DFT results

Within r2SCAN meta-GGA, monoclinic EuMgO8Si2Sr2 (space group P2/c) (remark: the magnetic order is undecided) is found to have a maximum local magnetic moment of 6.71 Bohr magnetons, a magnetization of 0.46 T and an energy of the lowest non-ferromagnetic order relative to the ferromagnetic state of 0.0 meV per magnetic atom.